First-principles data

[HISS + one-dimensional multiphonon theory with HSE06 coupling] corundum (aluminum oxide), interstitial Cu, spin-polarized, total moment 0 μB at charge state +1 and 1 μB at charge state 0 (remark: one charge is never the lowest (negative U); from an extrapolated curve; other routes probably dominate; such values missed their lab check badly, and real capture can be far faster): direct multiphonon-emission cross section for conduction-band electron capture at room temperature, q = +1 = 3.1e-15 cm²
[r2SCAN] InP (space group F-43m), In vacancy at the In core of the 90° Shockley partial, Burgers vector 1/6⟨112⟩, line along ⟨110⟩, glide plane (111), core structure: glide set, with the double-period reconstruction, one defect per 16.7 Å of line (remark: this method missed its lab check in Si; includes the potential of a charged line, which depends on the cell; a neighbour fills the vacancy at the core or in the bulk): defect–dislocation interaction energy, attraction counted as positive, Fermi energy 0.54 eV above the valence band edge = 2.26 eV, defect–dislocation interaction energy, attraction counted as positive, Fermi energy 1.03 eV above the valence band edge = 1.32 eV
[HSE06] monoclinic zirconium dioxide, defect pair of interstitial F and a F substitutional on O, charge +1, spin 1/2, on the O site with 3 Zr at a mean 2.09 Å, about C1 symmetry, nucleus: O with 3 Zr at 2.06 to 2.16 Å, 2.45 Å from the atom with the most spin: isotropic hyperfine parameter a for ¹⁷O = -21.5 MHz, ¹⁷O anisotropic HFCC A_aniso (A∥ = A_iso + 2A_aniso) = -16.5 MHz, ¹⁷O quadrupole coupling constant = -1.25 MHz, EFG asymmetry parameter η = 0.67, net spin within the atom's Voronoi cell = 0.095 electrons, l = 0 projected spin population in the atom's PAW sphere = 0.003 electrons
[PW6B95-D3(BJ)//ωB97X-D3(BJ)] the gas-phase ligand exchange SiH2I2 + AlI3 → SiHI3 + AlHI2 (remark: not checked against measurements; the saddle lies below the separated products): activation enthalpy at 298 K relative to the separated reactants on the singlet surface = 52.0 kJ mol⁻¹
[r²SCAN+rVV10] dimer-reconstructed Si₀.₅Ge₀.₅(100) bearing OH on Si and H on Ge in all dimers, in an alternating left-right pattern along the row, C atom (in C11H24N3Zr; bonded to 3 H and N; one of 6 alike) of reacted ZrCp(NMe2)3 (turned into C11H24N3Zr (with H from the slab, on O)), θ = 0.82 nm⁻² (remark: one random arrangement of the alloy; other products may be lower): min. C-H bond distance = 1.09 Å, distance from C to its farthest bonded H neighbor = 1.10 Å, d_C-N = 1.45 Å, vertical distance above the highest heavy atom of the adsorbate-free surface = 5.1 Å
[r²SCAN+rVV10] individual Fe atom on the (0001) surface of Zn (remark: this method missed its lab check on barriers): hopping barrier along the easiest diffusion direction = 0.051 eV
[r2SCAN] amorphous indium gallium oxide with an atomic In:Ga ratio of 1:5, O atom (bonded to 1 In and 2 Ga; 3.23 Å from the defect) at an O vacancy (charge 0; the missing O was bonded to 3 Ga; nearest metals Ga at 1.5 Å, Ga at 1.8 Å, Ga at 2.4 Å, Ga at 2.9 Å and In at 3.6 Å) (remark: such values missed their lab check; a learned potential made the glass): ¹⁷O quadrupolar coupling constant C_Q = 4.65 MHz, EFG asymmetry parameter η = 0.64
[PBE0-D3(BJ)//ωB97X-D3(BJ)] gas-phase reaction Mo(MeCp)(CO)(NO) + C6H5OH → MoH(OC6H5)(MeCp)(CO)(NO), second reactant: a molecular model of a phenolic hydroxyl; surface modeled: an oxidised carbon mask, or a resist (remark: not checked against measurements; the path may end in a higher isomer of the product): ΔH_rxn at 298 K = -104.4 kJ mol⁻¹
[PBEsol] interstitial H at the coincidence interface of tetragonal MoSi2(110) with Ti(0001), one solute atom per 0.71 nm², matched at 4:9 surface cells, rotated by 0.1°, Ti strained by 2.8% and 2.5% (remark: the same calculation in r2SCAN missed its lab check; an idealized interface, with no sites tried inside the Ti; the conductor would break within itself first): Rice-Wang change in work of separation per solute atom, solute on the Ti fracture surface (negative if embrittling) = -0.43 eV
[transition-state theory on r²SCAN+rVV10 with PBEsol's prefactor] individual Ti atom on the (101̄0) surface of Ru (remark: this method missed its lab check on barriers; the slab's magnetism may be an artefact): hopping rate per path in the second easiest direction at 25 °C = 2.6e-06 s⁻¹, hopping rate per path in the second easiest direction at 100 °C = 0.010 s⁻¹, hopping rate per path in the second easiest direction at 250 °C = 120 s⁻¹, hopping rate per path in the second easiest direction at 400 °C = 23000 s⁻¹
[HSE06] 4H-SiC (space group P63mc), F on C's site next to Si on C's site, 4H polytype, charge 0, spin 1/2, on the quasi-cubic site of C and the quasi-cubic site of C, about C1 symmetry, nucleus: Si with 4 Si at 2.17 to 2.21 Å, part of the defect, 3.51 Å from the atom with the most spin (remark: the isotropic part lacks core polarization): eigenvalue of A(²⁹Si) closest to zero = -10.4 MHz, intermediate-magnitude principal value of the ²⁹Si hyperfine tensor = -10.8 MHz, ²⁹Si A-tensor eigenvalue of greatest magnitude = -16.7 MHz
[HSE06-D3(BJ)//r²SCAN+rVV10] α-quartz SiO2(0001) with 9.7 F per nm², etch step (*O)2SiF2 + Cl2(g) → (*O)SiClF2 + *OCl (Cl2 breaking the Si-O back bond), 1.44 nm² cell (remark: r2SCAN+rVV10 missed its lab check on barriers; a lower path may exist): barrier height measured from the adsorbed state = 2.97 eV, TS energy relative to separated reactants = 2.77 eV, reverse activation energy = 0.81 eV, effective activation energy Ea,eff (largest uphill climb from any state to a later one) = 2.97 eV
[LAK on r²SCAN geometries] a-In–Ga–Zn–O with cation ratio In:Ga:Zn = 2:1:3, In atom (bonded to 5 O; to 6 O without the defect; 3.34 Å from the defect) at an O vacancy (charge +2; the missing O was bonded to 3 In and 1 Ga; nearest metals In at 2.2 Å, In at 2.3 Å, In at 2.5 Å, Ga at 2.6 Å and Ga at 3.1 Å) (remark: such values missed their lab check, which had only other elements; a learned potential made the glass; the sign means little, as η is near 1): C_Q (e²qQ/h) of ¹¹⁵In = -195 MHz
[HSE06 on r²SCAN geometries] a-In–Ga–Zn–O with cation ratio In:Ga:Zn = 1:4:1, Zn atom (bonded to 4 O; to 5 O without the defect; 3.63 Å from the defect) at an O vacancy holding two H (charge +2; as one H on metal and a hydroxyl; the missing O was bonded to 3 Ga; nearest metals Ga at 1.5 Å, Zn at 2.9 Å, Ga at 3.0 Å, Ga at 3.0 Å and Ga at 3.0 Å) (remark: such values missed their lab check; a learned potential made the glass; includes a lasting rearrangement of the glass): zinc-67 quadrupolar coupling C_Q = -20.5 MHz
[harmonic transition-state theory on RPBE//rev-vdW-DF2] the reaction Al(CH3)2Cl* → Al(CH3)2* + Cl* on Al-terminated γ-TiAl(110) precovered with 6.6 I per nm², 1.37 nm² cell (remark: the surface itself rearranges; the layer rearranges into a higher form than its reference, and a lower one may exist; an adsorbed state may be short-lived; may include a further rebuilding of the surface; may be too fast, as any rise to the separated fragments isn't counted; the reactant is unbound in this method, so this means little): base-10 logarithm of the forward reaction rate constant in s⁻¹ at 200 °C = 5.0, base-10 logarithm of the forward reaction rate constant in s⁻¹ at 300 °C = 6.2, base-10 logarithm of the forward reaction rate constant in s⁻¹ at 400 °C = 7.1
[HSE06-D3(BJ)//r²SCAN+rVV10] otherwise clean GaAs(111)A-2x2, reaction C(CH3)3* → H* + CH2C(CH3)2(g) (β-hydride elimination; the group's β H atom goes to a surface As atom that is bonded to its site) at two bonded surface atoms (Ga-C(CH3)3 and bare As), A = 1.66 nm² per surface cell (remark: not checked against measurements): activation energy = 1.83 eV, ΔE‡_rev (adsorbed products) = 0.49 eV
[optB88-vdW//rev-vdW-DF2] CH₃CH₂CH₂C(ads) → CH₃CH₂CHC(ads) + H(ads) on tetragonal MoSi₂(110) (Mo/Si termination) (remark: the same calculation in rev-vdW-DF2 missed its lab check): ETS − EIS, with the adsorbed reactant as initial state = 0.69 eV
[r²SCAN+rVV10 on r²SCAN geometries] extra Rh atom in organosilicate glass (SiCOH) with CH₂ as a quarter of its bridges, total cell charge 0, mean over cells of the lowest-energy site (remark: not checked against measurements; the glass is a bond-switching model): heat of solution relative to bulk Rh = 3.37 eV, insertion energy relative to an isolated Rh atom = -2.42 eV
[HISS + one-dimensional multiphonon theory with HSE06 coupling] gallium(III) nitride, defect pair of a S substitutional on N and a Mn substitutional on Ga, spin state with total moment 4 μB for defect charge +1 and 5 μB for defect charge 0, metastable form of the defect at charge +1 (remark: other routes probably dominate; such values missed their lab check badly, and real capture can be far faster): direct multiphonon-emission cross section for conduction-band electron capture at room temperature, q = +1 = 1.6e-23 cm²
[r²SCAN+rVV10] one In adatom on bare c-TaN(100) (distorted) (remark: this method missed its lab check on metal adatoms; the slab's magnetism may be an artefact; a soft, vacancy-free slab, unlike the real crystal): energy change on adsorbing an isolated atom on the surface (negative if bound) = -2.467 eV
[binary-encounter-Bethe (BEB) theory on G0W0 levels//ωB97X-D3(BJ)] gaseous CuCp(py), name: (cyclopentadienyl)(pyridine)copper (remark: not checked against measurements): 8 eV total electron ionisation (EI) cross-section = 0.456 Å², 10 eV total electron ionisation (EI) cross-section = 1.40 Å², 12 eV total electron ionisation (EI) cross-section = 2.64 Å², 15 eV total electron ionisation (EI) cross-section = 5.71 Å², 20 eV total electron ionisation (EI) cross-section = 11.4 Å², 30 eV total electron ionisation (EI) cross-section = 20.2 Å²
[r²SCAN+rVV10] a-Si₃N₄ with coverages of 4.3 nm⁻² for F and 4.3 nm⁻² for NH, etch step (*N)2(*NH)SiF + HF(g) + NH3(g) → (*N)(*NH)SiF2 + *NH + NH3(g) (HF breaking the Si-N back bond (to *N), with NH3 as the proton's relay), Si site with initial bond lengths Si-F 1.59 Å and Si-N 1.69, 1.80, 1.84 Å, breaking the 1.84 Å bond, 1.16 nm² cell (remark: its edge-sharing tetrahedra may be unusually reactive; one patch of a glass that a learned potential made; one site of one small amorphous model; the surface is metastable, as it has a lower form): zero-point correction ΔE_ZPE to the energy of reaction from isolated reactants to isolated products = 0.17 eV
[r2SCAN] titanium diboride (space group P6/mmm), Mn substitutional on B: QTAIM atomic charge q(Mn) = -0.32 e, Mn site moment, m(Mn) = 2.45 μ_B, relaxation volume = 12.1 Å³, nearest Mn–B separation = 1.92 Å, nearest Mn–Ti separation = 2.43 Å
[r2SCAN] alpha-quartz germania (space group P3₁21), defect pair of interstitial H and a Hf substitutional on Ge, charge +1, C1 symmetry, local vibrational mode: the 2nd highest of 3, a bend or wag of H across its bond to O: ν_harm = 1256 cm^-1, harmonic vibrational frequency with ¹⁸O substituted for ¹⁶O at an O site 1.01 Å from the defect H atom = 1251 cm^-1